Calculated properties

| Crystal | Space group | Method | Calculated band gap [eV] |
|---|---|---|---|
| rhombohedral Al4PAs3 | #160 | DFT-LDA | 1.33 |
| orthorhombic BaPbSn2F8 | #44 | HSE | 4.64 |